compound & symmetry & system & functional & remark & substitution energy [eV] \\
\hline
ordered CdSe$_{0.2}$Te$_{0.8}$ & R3m, #160 & arsenic on the tellurium site (AsTe) (site 1 of 4), 1 out of 16 & r²SCAN+rVV10 & doubtful: it includes the strain energy of another functional's geometry & 1.59 \\
ordered HgSe$_{0.5}$Te$_{0.5}$ & P3m1, #156 & gold on the mercury site (AuHg) (next to 3 Se and 1 Te), 1 out of 18 & PET-OMat-S (machine-learned potential) & - & 0.62 \\
Ti$_{2}$CrN$_{3}$ & P-3m1, #164 & tin on the titanium site (SnTi), 1 out of 8 & PET-OMat-S (machine-learned potential) & - & 6.53 \\
CoNiCu$_{2}$Al$_{6}$ & P3m1, #156 & lithium on the copper site (LiCu) (next to 8 Al and 3 Co), 1 out of 6 & PET-MAD-S 1.6 (machine-learned potential) & - & 0.87 \\
ζ-Fe2N-type W$_{2}$C & - & boron on the carbon site (BC), 1 out of 8 & PBEsol & - & -0.18 \\
KAlF4 & I-4m2 & Sr substituting for K, 1 in 8 & PBE+D3(BJ) & doubtful: it includes the strain energy of another functional's geometry & 1.07 \\
TiPdSi2 & Pmn21 & Ge substituting for Si (next to 4 Pd, 4 Si and 3 Ti), 1 in 16 & PET-OMat-S (machine-learned potential) & - & 0.41 \\
SnGeSSe$_{3}$ & P3m1, #156 & phosphorus on the selenium site (PSe) (site 3 of 3), 1 out of 12 & PET-OMat-S+D3(BJ) (machine-learned potential) & - & 1.40 \\
ZrN & P-3m1, #164 & oxygen on the nitrogen site (ON), 1 out of 18 & SCAN & doubtful: it includes the strain energy of another functional's geometry & -1.61 \\
4H-SiC & - & nitrogen on the carbon site (NC) (site 1 of 2), 1 out of 16 & PBE & - & 0.17 \\
Ag$_{2}$Ga$_{2}$TeSe$_{3}$ & Fmm2, #42 & zinc on the gallium site (ZnGa), 1 out of 8 & PET-OMat-S (machine-learned potential) & - & 0.05 \\
La3Al11 & C2/m & Y substituting for La (site 2 of 2), 1 in 6 & PET-OMat-S (machine-learned potential) & - & 0.25 \\
Na$_{2}$CuP & Cmcm, #63 & selenium on the phosphorus site (SeP), 1 out of 8 & PBEsol & - & -0.33 \\
MgTiO$_{3}$ & C2/m, #12 & nitrogen on the oxygen site (NO) (3-fold site), 1 out of 18 & PBEsol & - & 5.50 \\
PtSTe & P-3m1, #164 & antimony on the tellurium site (SbTe), 1 out of 8 & RPBE & doubtful: it includes the strain energy of another functional's geometry & 0.07 \\
TiO & Pm-3m, #221 & fluorine on the oxygen site (FO), 1 out of 12 & PBE & - & 0.11 \\
Ge3Si & P2/m & In substituting for Ge (next to 3 Ge and 1 Si), 1 in 24 & PBE & - & 0.80 \\
Sb$_{2}$S$_{3}$ & R-3m, #166 & arsenic on the sulfur site (AsS) (6-fold site), -0.5% biaxial strain in the (0001) plane, 1/21 doping & PBE+D3 & - & 1.21 \\
ordered MoS$_{1.5}$Te$_{0.5}$ & P3m1, #156 & antimony on the tellurium site (SbTe), 1 out of 4 & LDA & doubtful: it includes the strain energy of another functional's geometry & 0.82 \\
LiFeP & P4/nmm, #129 & molybdenum on the iron site (MoFe), 1 out of 8 & vdW-DF & doubtful: it includes the strain energy of another functional's geometry & 0.78 \\
ordered Ge$_{1.5}$Si$_{1.5}$N$_{4}$ & Pm, #6 & aluminum on the germanium site (AlGe) (site 3 of 3), 1 out of 6 & WC & doubtful: it includes the strain energy of another functional's geometry & -1.43 \\
AuLaO$_{2}$ & P6$_{3}$/mmc, #194 & lead on the lanthanum site (PbLa), 1 out of 8 & PBEsol & - & 6.90 \\
LaOH & P4/nmm, #129 & chlorine on the oxygen site (ClO), 1 out of 8 & LDA & doubtful: it includes the strain energy of another functional's geometry & 3.68 \\
WS$_{3}$ & Pm-3m, #221 & vanadium on the tungsten site, 1 out of 8 & PET-OMat-S (machine-learned potential) & - & -0.50 \\
GeSi3 & Fmm2 & P substituting for Ge, 1 in 8 & PBEsol & - & 0.05 \\
Pb4SSeTe2 & R3m & As substituting for S, 1 in 4 & PBE & doubtful: it includes the strain energy of another functional's geometry & 1.47 \\
ordered Sn$_{0.125}$Si$_{0.375}$Ge$_{0.5}$ & C2, #5 & gallium on the silicon site (GaSi) (site 3 of 3), 1 out of 12 & PBEsol & - & 0.04 \\
orthorhombic ZnSb & Pbca & Sn substituting for Sb, 1 in 16 & PBEsol & - & 0.50 \\
ordered Ge$_{0.9}$Si$_{0.1}$ & R3m, #160 & antimony on the germanium site (SbGe) (site 4 of 9), 1 out of 36 & PBE+D3 & doubtful: it includes the strain energy of another functional's geometry & 0.59 \\
NiS & R-3m & Bi substituting for Ni, 1 in 14 & PBE & - & 0.84 \\
Cd6S5Se & P-3m1 & As substituting for S (site 2 of 3), 1 in 15 & PBE & doubtful: it includes the strain energy of another functional's geometry & 1.88 \\
Zr$_{2}$AlC MAX phase & - & boron on the carbon site (BC), 1 out of 8 & PBEsol & - & 1.36 \\